Simulation summary

copper niobium sulfide CuNb2S6 (C2/m, No. 12); r²SCAN+rVV10; interlayer distance in the bulk crystal 5.91 Å; minimum interatomic separation between neighbouring layers 3.42 Å
titanium tritelluride (P21/m, No. 11); r²SCAN+rVV10; interlayer distance in the bulk crystal 9.88 Å; minimum interatomic separation between neighbouring layers 4.12 Å
ordered In0.5Ga0.5Bi (C2/m, No. 12); r²SCAN+rVV10; interlayer distance in the bulk crystal 11.93 Å; minimum interatomic separation between neighbouring layers 3.50 Å
C12H12CdN12 (P-1); r²SCAN+rVV10; interlayer distance in the bulk crystal 4.36 Å; minimum interatomic separation between neighbouring layers 2.35 Å
nickel palladium niobium telluride NiPdNbTe3 (P21/m, No. 11); r²SCAN+rVV10; interlayer distance in the bulk crystal 6.88 Å; minimum interatomic separation between neighbouring layers 3.87 Å
ZrNbTe4 (P2/m); r²SCAN+rVV10; interlayer distance in the bulk crystal 6.78 Å; minimum interatomic separation between neighbouring layers 3.84 Å
C6H8MnN10O2 (Aea2, No. 41); r²SCAN+rVV10; interlayer distance in the bulk crystal 6.04 Å; minimum interatomic separation between neighbouring layers 2.09 Å
Ag2CdP2S6 (C2/c, No. 15); r²SCAN+rVV10; interlayer distance in the bulk crystal 6.63 Å; minimum interatomic separation between neighbouring layers 3.34 Å
chromium molybdenum oxide Cr2MoO8 (Cmm2, No. 35); r²SCAN+U+rVV10; interlayer distance in the bulk crystal 4.25 Å; minimum interatomic separation between neighbouring layers 2.56 Å
DySBr (Pmmn, No. 59); r²SCAN+rVV10; interlayer distance in the bulk crystal 8.00 Å; minimum interatomic separation between neighbouring layers 3.84 Å
Ba-Sr-Cu compound BaSr2Cu (Cmcm, No. 63); r²SCAN+rVV10; interlayer distance in the bulk crystal 7.22 Å; minimum interatomic separation between neighbouring layers 4.48 Å
Gd3NpO4Br4 (Amm2, No. 38); r²SCAN+rVV10; interlayer distance in the bulk crystal 7.94 Å; minimum interatomic separation between neighbouring layers 3.68 Å
niobium platinum selenide NbPtSe4 (Cm, No. 8); r²SCAN+rVV10; interlayer distance in the bulk crystal 6.23 Å; minimum interatomic separation between neighbouring layers 3.63 Å
LiTiCl4 (P2/m); r²SCAN+U+rVV10; interlayer distance in the bulk crystal 5.79 Å; minimum interatomic separation between neighbouring layers 3.60 Å
Ba3Rh (C2/m); r²SCAN+rVV10; interlayer distance in the bulk crystal 7.29 Å; minimum interatomic separation between neighbouring layers 4.65 Å
strontium nickel silicide Sr2NiSi (R3m, No. 160); r²SCAN+rVV10; interlayer distance in the bulk crystal 8.22 Å; minimum interatomic separation between neighbouring layers 4.69 Å
Pb2US4I (C2/m, No. 12); r²SCAN+rVV10; interlayer distance in the bulk crystal 4.51 Å; minimum interatomic separation between neighbouring layers 3.49 Å
C8H5CuN2O2 (P21/c); r²SCAN+rVV10; interlayer distance in the bulk crystal 6.82 Å; minimum interatomic separation between neighbouring layers 2.09 Å
Sr5C4S (Cm); r²SCAN+rVV10; interlayer distance in the bulk crystal 11.08 Å; minimum interatomic separation between neighbouring layers 4.33 Å
barium palladium nitride Ba4PdN (C2/m, No. 12); r²SCAN+rVV10; interlayer distance in the bulk crystal 7.47 Å; minimum interatomic separation between neighbouring layers 4.84 Å
americium iodide AmI5 (Cm, No. 8); r²SCAN+rVV10; interlayer distance in the bulk crystal 6.62 Å; minimum interatomic separation between neighbouring layers 3.81 Å
Sr-Pt compound Sr4Pt (Cmce, No. 64); r²SCAN+rVV10; interlayer distance in the bulk crystal 7.50 Å; minimum interatomic separation between neighbouring layers 4.36 Å
CeHBr2 (R3m, No. 160); r²SCAN+rVV10; interlayer distance in the bulk crystal 7.00 Å; minimum interatomic separation between neighbouring layers 3.89 Å
tantalum nickel sulfide (Cmcm, No. 63); r²SCAN+rVV10; interlayer distance in the bulk crystal 6.11 Å; minimum interatomic separation between neighbouring layers 3.59 Å
InBr2F (Immm, No. 71); r²SCAN+rVV10; interlayer distance in the bulk crystal 6.33 Å; minimum interatomic separation between neighbouring layers 3.86 Å
Ba-Sr-Pt compound BaSr3Pt (Cmc21, No. 36); r²SCAN+rVV10; interlayer distance in the bulk crystal 7.60 Å; minimum interatomic separation between neighbouring layers 4.41 Å
PtSbTe4 (P2/m, No. 10); r²SCAN+rVV10; interlayer distance in the bulk crystal 5.77 Å; minimum interatomic separation between neighbouring layers 3.40 Å
Ba-Sr-Pd compound Ba2SrPd (Immm, No. 71); r²SCAN+rVV10; interlayer distance in the bulk crystal 6.76 Å; minimum interatomic separation between neighbouring layers 4.58 Å
nickel vanadium telluride NiVTe5 (Cmcm, No. 63); r²SCAN+rVV10; interlayer distance in the bulk crystal 6.49 Å; minimum interatomic separation between neighbouring layers 3.84 Å
TiMo2Te6 (C2/m); r²SCAN+rVV10; interlayer distance in the bulk crystal 6.97 Å; minimum interatomic separation between neighbouring layers 3.97 Å
Co2TaTe6 (C2/m); r²SCAN+rVV10; interlayer distance in the bulk crystal 6.70 Å; minimum interatomic separation between neighbouring layers 3.82 Å
Pb2CdO2BrCl (Cm, No. 8); r²SCAN+rVV10; interlayer distance in the bulk crystal 6.54 Å; minimum interatomic separation between neighbouring layers 3.60 Å